Computed values

tetragonal Ba<sub>3</sub>Bi<sub>2</sub>O<sub>6</sub> [I4/mmm, #139]; HSE06 + SOC; n<sub>i</sub> at 600 K: 7e+15 per cm³; n<sub>i</sub> at 900 K: 2.9e+17 per cm³